{"compound": "low-density a-InGaZnO4 (ρ = 5.24 g/cm³)", "system": "O atom (bonded to 2 In and 1 Ga; 2.73 Å from the defect) at an O vacancy (charge +2; the missing O was bonded to 1 In, 1 Ga and 1 Zn; nearest metals In at 2.3 Å, Zn at 2.4 Å, Ga at 2.8 Å, In at 3.1 Å and Ga at 3.4 Å)", "method": "HSE06 on r2SCAN geometries", "remark": "such values missed their lab check; a learned potential made the glass", "¹⁷O C_Q [MHz]": 5.16}